Computed values

SnTi<sub>2</sub>Pb<sub>3</sub>O<sub>9</sub> in P4/mmm, at 6 GPa; HSEsol; calculated band-gap energy 2.87 eV
Al<sub>4</sub>CuNi<sub>3</sub> in R-3m, +1% (0001) biaxial strain; r2SCAN meta-GGA; density of states N(E) averaged over approximately E<sub>F</sub> ± 0.2 eV 0.329 states/eV per atom